Calculated properties

Task: estimate the r²SCAN result for Si2GeSn (space group Fmm2).
Answer: cell length a 4.055 Å, cell length b 9.710 Å, cell length c 10.33 Å, theoretical density 4.040 g/cm^3, average nearest-neighbor distance 2.450 Å and shortest distance between non-H atoms 2.391 Å

Task: estimate the PET-OMAD-S+D3(BJ) (machine-learned potential) result for AgAl5Se8 (space group P-42m, #111).
Answer: cell volume per atom 22.9 Å^3/atom

Task: estimate the AM05 result for Sb substituting for Si (6-fold site) in Fe3Al2Si3 (space group P-1) (1 in 12).
Answer: M_tot per cell 0.987 μB and largest single-site spin moment (m_max) 0.341 μB

Task: estimate the HSE result for Ba4Sb3 (space group I-43d, #220).
Answer: average DOS within approximately ±0.4 eV of the Fermi level 0.845 states/eV per atom

Task: estimate the r²SCAN result for ZrCrAlC (space group P-6m2, #187).
Answer: average DOS within approximately ±0.4 eV of the Fermi level 0.392 states/eV per atom, DOS spin polarization near E_F 14.17 % and largest single-site spin moment (m_max) 1.974 μB

Q: What does TASK give for a (100) slab of SrCaGe (space group P4/nmm, #129) (film thickness 7.3 Å)?
A: The CBM depth below vacuum is 1.84 eV.

Q: What does r²SCAN give for RuCo2Ni (space group P4/mmm)?
A: The average DOS within approximately ±0.4 eV of the Fermi level is 0.866 states/eV per atom, the DOS spin polarization near E_F is -29.25 % and the largest single-site spin moment (m_max) is 2.010 μB.

Q: What does r2SCAN+SOC give for Rh2WO6 (space group P42/mnm, #136)?
A: The cell volume per atom is 10.8 Å^3/atom.

Q: What does HISS give for a (110) slab of Y2ScAg (space group P4/mmm, #123) (film thickness 9.9 Å)?
A: The electron work function is 2.86 eV.

Q: What does GGA-PBEsol give for a neutral vacancy on the bromine sublattice (V_Br) (next to 8 Br, 1 La, 1 Na and 2 Sr) in NaSrLaBr6 (space group P3, #143) (supercell of 27 atoms)?
A: The computed widest DOS gap near the Fermi level E_F is 3.540 eV and the computed E_LUMO − E_HOMO is 0.085 eV.

Task: estimate the GGA-PBEsol result for the (100) surface of Ti2Al5 (space group C2/m) (11.3 Å film).
Answer: computed E_g 0.00 eV

Q: What does PET-OMat-S (machine-learned potential) give for a neutral Ga vacancy (next to 4 Sb) in In3Ga2P2Sb3 (space group Cm) (30-atom cell, from the pure elements)?
A: The formation enthalpy is 1.66 eV.